Calculated properties

compound  functional  interface energy per unit area [J/m²]
ScRh deposited on AlAs(001)  r²SCAN  0.63